First-principles data

MACE-MPA-0 (machine-learned potential) gives the (110) surface of TaNb9 (P4/mmm) (6.9 Å film) a surface energy γ of 2.05 J/m².

MACE-MPA-0 (machine-learned potential) predicts that tetragonal Cu5Ag (110) (P4/mmm, tetragonal) (3.7 Å thick film) has a surface energy γ of 1.20 J/m².

PET-OMAD-S (machine-learned potential) predicts that tetragonal PdIr4Sc5 (110) (P4/mmm, tetragonal) (4.5 Å thick film) has a surface energy γ of 1.66 J/m².

HSEsol+SOC predicts that monoclinic WTi2CaO8 (110) (C2/m, monoclinic) (14.1 Å thick film) (remark: doubtful: it includes the strain energy of another functional's geometry) has a surface energy γ of 0.97 J/m².

r²SCAN predicts that orthorhombic BiPd3 (100) (Pmma, orthorhombic) (21.1 Å thick film) has a surface energy γ of 0.95 J/m².

WC predicts that orthorhombic SnAgNi2 (100) (Ama2, orthorhombic) (8.8 Å thick film) (remark: doubtful: it includes the strain energy of another functional's geometry) has a surface energy γ of 1.30 J/m².

rVV10+U predicts that α-uranyl oxide (10-10) (P-3m1, trigonal) (16.3 Å thick film) has a surface energy γ of 0.87 J/m².

HSE06 predicts that monoclinic FeMnSi2 (100) (P21, monoclinic) (4.4 Å thick film) (remark: doubtful: it includes the strain energy of another functional's geometry) has a surface energy γ of 1.29 J/m².